First-principles data

According to r2SCAN+U, CoMnO(AsO4) [C2/c] has a net magnetic moment μ of 0.00 μB per atom.